Calculated properties

Task: estimate the PBEsol on HSE06 geometries result for interstitial Zr in diamond cubic Si (Fd-3m) (charge +2, spin 1, about C3v symmetry).
Answer: total spin population on the Si atoms 1.60 electrons and total spin population on the Zr atoms 0.40 electrons